Al7Cu2Pt5 [Cmmm] by PET-OMat-S (machine-learned potential) -> E_form -0.75 eV atom⁻¹
Al2CuTi [P4/mmm] by DFT (r2SCAN) -> E_form -0.37 eV atom⁻¹
AgFeBr2I2 [C2] by r2SCAN+rVV10 (remark: doubtful: it includes the strain energy of another functional's geometry) -> E_form -0.66 eV atom⁻¹
GeLa4P2Se [Imma] by DFT (PBEsol) -> E_form -1.52 eV atom⁻¹
Hf3RuRh2 [P4/mmm] by DFT (r2SCAN) -> E_form -0.88 eV atom⁻¹
BaCaF2 [R-3m] by hybrid DFT (HSE06) (remark: doubtful: it includes the strain energy of another functional's geometry) -> E_form -3.01 eV atom⁻¹
BiCu3 [I4/mmm] by DFT (PBEsol) -> E_form 0.25 eV atom⁻¹
YSc3O6 [R-3] by hybrid DFT (HSE06) -> E_form -3.68 eV atom⁻¹
Al2Au4GaInS8 [Amm2] by WC (remark: doubtful: it includes the strain energy of another functional's geometry) -> E_form -0.43 eV atom⁻¹
GeMn4V3 [R-3m] by MS-PBEl (remark: doubtful: it includes the strain energy of another functional's geometry) -> E_form -0.30 eV atom⁻¹
AgAl4IrNiPt [Pmmm] by DFT (r2SCAN) (remark: doubtful: it includes the strain energy of another functional's geometry) -> E_form -0.64 eV atom⁻¹
C12H10I2ZnN2O4 [P-1] by DFT-LDA (remark: doubtful: it includes the strain energy of another functional's geometry) -> E_form -0.44 eV atom⁻¹
N5Zr4 [C2/m] by MACE-MPA-0 (machine-learned potential) -> E_form -1.63 eV atom⁻¹
Si4V [Im-3m] by hybrid DFT (HSE06) (remark: doubtful: it includes the strain energy of another functional's geometry) -> E_form 0.05 eV atom⁻¹
BeHgSe3Zn [Cm] by DFT (r2SCAN) -> E_form -0.64 eV atom⁻¹
PRhS [Pmn2_1] by DFT (PBEsol) -> E_form -0.81 eV atom⁻¹
dialuminum tritelluride [I4_1md] by DFT (r2SCAN) -> E_form -0.54 eV atom⁻¹; vs experimental value: Al2Te3 (phase not stated): formation enthalpy -78 kcal/mol (298 K, combustion microbomb calorimetry)
RuTa [Imma] by DFT (PBEsol) -> E_form -0.22 eV atom⁻¹
Pd7Sn [Fm-3m] by OFR2 -> E_form -0.26 eV atom⁻¹
SbGaS3 [R3m] by PET-OMAD-S+D3(BJ) (machine-learned potential) -> E_form -0.53 eV atom⁻¹
CrMn2Te6 [C2/m] by DFT-LDA (remark: doubtful: it includes the strain energy of another functional's geometry) -> E_form -0.06 eV atom⁻¹
FePt3Rh2 [P3m1] by DFT (PBEsol) -> E_form -0.03 eV atom⁻¹
Cd2Pb2SSe3 [R3m] by DFT (r2SCAN) -> E_form -0.60 eV atom⁻¹
Fe8MgV3 [R3m] by DFT (PBEsol) (remark: doubtful) -> E_form -0.04 eV atom⁻¹